Simulation summary

Q: What does r2SCAN ΔSCF on HSE06 geometries give for a Si atom (bonded to 1 H at 1.49 Å and 3 Si at 2.35 to 2.36 Å; 1.6 Å into the Si from the interface) in a stack of SiO<sub>2</sub> on (111) silicon (model 2) (remark: atoms' shifts narrowly missed their lab check; one small model of the interface; the frozen core made Si's shifts 12% too large in test molecules)?
A: The Si 2p core-level shift with respect to the mean binding energy in the silicon interior is 0.13 eV.